| formula | symmetry | case | theory | remark | mean electron mass [electron masses] | expt. |
|---|---|---|---|---|---|---|
| C16H4F6P2Se2 | P-1 | - | LDA | - | 4.26 | - |
| Hg3STe2 | C2 | C2 ordering, 48% unlike pairs | MS0 | - | 0.62 | - |
| Na2MgZrSeS3 | P1 | - | PBEsol | - | 0.50 | - |
| α-PbO2-type GeO2 | Pbcn | - | PBEsol | - | 0.22 | - |
| ZnN6 | C2 | - | r2SCAN | doubtful | 1.38 | - |
| Hf4ZrS10 | C2/m | +1.5% shear strain between [010] and [001] | r2SCAN+D3(BJ) | doubtful | 0.65 | - |
| Rb4BeAsP | R3m | - | r2SCAN | - | 0.30 | - |
| MgTiN2 | I-42d | - | PBEsol | - | 0.82 | - |
| delafossite AgGaO2 | R-3m | ε_biax = +1.5% in the (0001) plane | PBEsol | - | 0.32 | - |
| K2SnBr6 | I4/m | - | HSE06 | - | 0.52 | - |
| MgAgAlSe3 | Cm | uniaxial strain ε = -1% along [010] | HSE06 | - | 0.18 | - |
| C3NH5Cl | - | sheet | r2SCAN | doubtful: two programs disagree under PBEsol | 6.85 | - |
| NiCo2HfO6 | R3 | ε_biax = +2.4% in the (0001) plane | HISS | - | 1.30 | - |
| wurtzite GaAs | P6_3mc | ε_biax = -3% in the (11-20) plane | r2SCAN | - | 0.15 | unstrained GaAs (zincblende, F-43m): electron mass 0.07 m_e |
| Cs3KRb2O6 | Imm2 | ε_biax = -1.2% in the (001) plane | r2SCAN | - | 0.63 | - |
| SrAlGeH | P3m1 | ε_biax = +2% in the (10-10) plane | LDA | - | 0.21 | - |
| Sn2Zn2SeTe3 | P3m1 | - | GLLB-SC | - | 0.38 | - |
| Mg5ZnSTe5 | P3m1 | - | r2SCAN | - | 0.20 | - |
| W4Se5O3 | Cm | - | PBEsol | - | 0.48 | - |
| chalcopyrite CuAlTe2 | - | ε_biax = -1.5% in the (001) plane | PBEsol | - | 0.11 | - |
| Si2H6O2S | Cmcm | - | HSE06+D3 | doubtful: two programs disagree under rVV10 | 0.97 | - |
| Sc2Si4O11 | P-1 | uniaxial strain ε = -0.8% along [100] | r2SCAN+rVV10 | - | 1.40 | - |
| GeSi11 | P31m | - | revTPSS | - | 0.27 | - |
| α-B | - | ε_biax = +1.6% in the (11-20) plane | PBEsol | - | 0.63 | unstrained B (β-rhombohedral, R-3m): electron mass 4.5 m_e |
| C20H16Br2 | P-1 | -0.75% biaxial strain in the (001) plane | HISS | - | 1.62 | - |
| SrCaTiO4 | Cmcm | - | EV93 | doubtful | 0.66 | - |
| CdGaAsSe | R3m | - | r2SCAN | - | 0.05 | - |
| ZrSnSe2S2 | P-4 | ε_biax = +1.6% in the (110) plane | GLLB-SC | - | 0.63 | - |
| MgCdHg2Se4 | P-1 | - | PBEsol | - | 0.38 | - |
| C2H4N2NiSe4 | P2_1/c | lattice fixed to that of C2H4N2NiS4 | N12 | doubtful | 3.05 | - |
| Ba4SbBr5 | C2/m | - | GLLB-SC | - | 0.76 | - |
| MnC4N6 | P42/mnm | - | PBEsol | not the ground state | 1.39 | - |